HSE run on rutile SnO₂ (P4₂/mnm), substitutional carbon impurity at the oxygen site, net magnetization 1 μB (q = +3), 0 μB (q = +2) (remark: it has rearranged away from the named sites; the same atoms are lower as another defect; one vibration describes it poorly; from an extrapolated curve; such values missed their lab check) finished: Huang Rhys factor (charge +2, from the geometry of charge +3) = 60
r²SCAN run on α-Ga2O3 (R-3c) with Ta on 1.56% of the Ga sites (6.5×10²⁰ cm⁻³), periodic array of neutral dopants, at the undoped r2SCAN lattice, site symmetry 1, no spin-orbit coupling (remark: not checked against measurements; another form is close in energy, and other methods may prefer it) finished: band velocity relative to the undoped band's (corrected for the array's band folding, at the Fermi surface) = 0.98, spectral weight kept by the unfolded band (at the Fermi surface) = 98 %, share of the band on Ta (at the Fermi surface) = 0.8 %, share of the band on the replaced atom before doping (at the Fermi surface) = 0.8 %
LDA on r²SCAN+rVV10 geometries run on ferroelectric o-phase (Pca21) Hf₀.₅Zr₀.₅O₂ (001) layer between two grounded Ti-terminated TiN (111) contacts, film 8 cation planes thick, ordered alloy, rock-salt TiN strained in-plane to the film, abrupt one-domain model, polarization measured against cubic fluorite, Pt-for-metal substitution in the electrode's first plane at the top interface, polarization away from the top interface (remark: not checked against measurements; an electrode reconstructed; the film became distorted at an interface; the reference film became distorted at an interface) finished: shift of the top interface's electron barrier from the unmodified interface's = 1.51 eV
HSE06 ΔSCF on r²SCAN+rVV10 geometries run on AlN(0001) with 75% F coverage relative to the top-layer Al sites, surface Al atom (bonded to 3 N, and to C of the adsorbate; 1.7 Å below the adsorbate-free surface's top heavy atom; one of 2 alike) beside intact adsorbed AlMe3, coverage 1.00 × 10¹⁴ cm⁻² (remark: its lab check passed, but had no case like this; the slab has an unscreened polarization field; the slab's own field lowers the top's lines by roughly 0.55 eV against the substrate's; a bond of the surface opens) finished: core-level Al 2p3/2 binding-energy shift (relative to the substrate's own line) = -0.14 eV
HISS run on O vacancy in the vicinity of the a-SiO₂/a-ZrO₂ interface, z = 4.0 Å into a-ZrO₂ (z = 0 at interface 2), bonding neighbors: 3 Zr (remark: one site in one model; the glass itself may hold the carrier; the same calculation in HSE06 missed its lab check) finished: transition level above valence band of amorphous ZrO2 (0/-1) = 5.44 eV
ωB97X-D3(BJ) run on gaseous TeCl(NHtBu), name: (tert-butylamido)chlorotellurium finished: Hirshfeld charge on the Te atom = 0.24 e, Hirshfeld charge on the Cl atom = -0.20 e, Hirshfeld charge on the tert-butylamido ligand = -0.04 e
r²SCAN run on TiO₂ (I4₁/amd), cleavage on the (110) plane, anatase structure, cut between atomic planes 1.34 Å apart, with Ti and O outermost on both sides finished: density of broken bonds = 15.6 per nm², longitudinal elastic stiffness along the plane's normal = 325 GPa
optB86b-vdW on r²SCAN geometries run on W₂C (P3̄1m), lithium diffusion via vacancies, replacing tungsten, with a tungsten-site vacancy as its partner (remark: not checked against measurements) finished: solute-vacancy binding energy (positive if they attract) = 0.16 eV
GGA-PBEsol run on Mn diffusion along the Σ5 (310)[001] symmetric tilt grain boundary in fcc Rh (remark: the same calculation in r2SCAN missed its lab check) finished: segregation energy from its most stable site in bulk Rh (negative if bound) = 0.07 eV
RPBE//rev-vdW-DF2 run on decomposition of surface-bound Ru(CH₂CHCHCH₂)(CO)₃ to surface-bound Ru(CH₂CHCHCH)(CO)₃ and H on Ru(0001) with 7.5 coadsorbed NH per nm², supercell area of 1.59 nm² (remark: the layer has a lower arrangement that the search missed; it binds differently on the clean surface) finished: energy of the transition state less that on the clean surface, both relative to the gas = 2.25 eV
r²SCAN run on Pca2₁ Hf₀.₇₅Zr₀.₂₅O₂ with 6.25% Gd on cation sites, compensated by vacancies on 1.56% of O sites, zero stress, one Hf₂₃Zr₇Gd₂O₆₃ special quasirandom structure (SQS) (remark: not checked against measurements) finished: Hill bulk modulus = 208 GPa, Hill shear modulus = 105 GPa
transition-state theory on PBEsol with r²SCAN+rVV10's prefactor run on single S atom adsorbed on Zn(0001) (remark: the same calculation in r2SCAN+rVV10 missed its lab check on barriers) finished: rate per path of hopping in the easiest direction (25 °C) = 8.2e+06 s⁻¹, rate per path of hopping in the easiest direction (100 °C) = 1.3e+08 s⁻¹, rate per path of hopping in the easiest direction (250 °C) = 2.8e+09 s⁻¹, rate per path of hopping in the easiest direction (400 °C) = 1.6e+10 s⁻¹
r²SCAN+rVV10 run on clean GaP(110), etch step *PH2 + *PH → *P + PH3(g) (PH3 forming from PH2 and a neighbouring PH; once the site has reacted with 3 HCl), cell area 1.25 nm² (remark: charges from the smooth valence density) finished: Bader charge of the reacting H atom at the transition state = 0.06 e
HSE06 at r²SCAN's lattice run on β-SiC, defect pair of hydrogen in an interstitial position and hydrogen in an interstitial position, 3C polytype, charge 0, Cs symmetry, local vibrational mode: the 2nd highest of 5, mainly a stretch of Si-H finished: harmonic wavenumber = 2278 cm-1
PBEsol on rescaled r²SCAN geometries run on an extra N atom in amorphous Ru50Ta50, in one cell, at the highest saddle of the easiest endless path, with nearby atoms Ta 2.01, Ru 2.02, Ta 2.03, Ta 2.31 Å away, without zero-point energy (remark: not checked against measurements; a most stable site has a host atom moved to another place, and a lower one may have been missed; for H in metallic glasses such barriers are mostly above the measured ones; a learned potential made the glass) finished: activation energy of diffusion = 1.88 eV
PBEsol on rescaled r²SCAN geometries run on HfSi₂ (Cmcm), free-standing 0.58 nm diameter [001] nanowire, 6 atoms per unit cell, composition Hf₂Si₄, T = 300 K, transport along the wire axis (remark: not checked against measurements) finished: ballistic conductance = 5.00 G₀, ballistic conductance per cross-sectional area = 1.47 ×10¹⁵ S/m², ratio to the bulk's ballistic conductance per area = 3.48, ratio to the bulk's conductivity (at the same constant relaxation time) = 2.78